Simulation summary

## fluorite-type HgF2
HSE06 results
computed band gap: 2.9 eV

## Ta6NbBi [Pmm2]
r2SCAN results
shear modulus: 94 GPa
Young's modulus: 241 GPa

## AlO(NO3) [F-43m]
GW (G0W0@r2SCAN) results
computed band gap: 5.0 eV

## Cu3MgCo8O16 [C222]
r2SCAN+U results
gain of a spin spiral over the lowest collinear order: 1.5 meV per magnetic atom
twist of the spin spiral: 324 ° per nm
period of the spin spiral: 11 Å
angle from collinear of the spiral's nearest spins that turn: 62 °

## V4Mn4C [P4/mmm]
r2SCAN results
shear modulus: 103 GPa
Young's modulus: 240 GPa

## wurtzite-derived Zn2PN3
r2SCAN results
volume: 10 Å³/atom

## BaAu2SiS4 [I222]
HSE06 results
computed least direct gap: 2.31 eV

## Ba2Mg3O5 [Immm]
r2SCAN results
formation energy: -2.8 eV/atom

## Al3Sn2F17 [C2/c]
r2SCAN results
mass that the first step gives off as F2: 5.9 %

## CrRe2O2F7 [C2/c]
r2SCAN+U results
bulk modulus: 34 GPa

## PdAs2S4 [P2_1/c]
r2SCAN+rVV10 results
density: 4.17 g/cm³
energy above competing phases: 9 meV/atom
cohesive energy: 3.52 eV/atom

## BaVSe4 [P31c]
r2SCAN results
density: 5.31 g/cm³
energy above competing phases: 5 meV/atom
cohesive energy: 4.04 eV/atom

## BaFe2S4(023) surface [Cccm]
r2SCAN results
remark: may be polar
surface energy: 0.4 J/m2

## Ti2VCN2 [I4/mmm]
r2SCAN results
volume: 9 Å³/atom

## CsPO3 [Cmce]
r2SCAN results
density: 3.73 g/cm³
energy above competing phases: 16 meV/atom
cohesive energy: 4.95 eV/atom

## Pt3AlO2 [R-3m]
r2SCAN results
remark: the magnetic order is undecided
largest atomic moment: 0.30 μB
magnetisation: 0.07 T
size of the spin polarisation at Fermi level: 17 %
lead of parallel spins over the best other order: 0.0 meV per magnetic atom